First-principles data

compound  space group  method  result
CaVP$_{2}$O$_{7}$  P$\bar{1}$, no. 2  r2SCAN+U  convex hull distance ΔE$_{hull}$ 0.0 meV atom⁻¹; calculated density 3.43 g/cm³
SnBi  Fmmm, no. 69  r2SCAN+rVV10  wavelength of the dip in R(λ) 520 nm; reflectance R(λ$_{dip}$) 71 %